Computed values

| compound | space group | theory | remark | bulk-to-shear modulus ratio | v_l [km s⁻¹] | S-wave velocity V_S [km s⁻¹] | Debye velocity [km s⁻¹] | T_D [K] | glass limit of κ_lat [W/(m K)] |
|---|---|---|---|---|---|---|---|---|---|
| La3Ir2Sn4 intermetallic | C2/m | r2SCAN meta-GGA | metallic, and in good metals electrons carry most of the heat | 2.17 | 3.75 | 2.00 | 2.24 | 224 | 0.49 |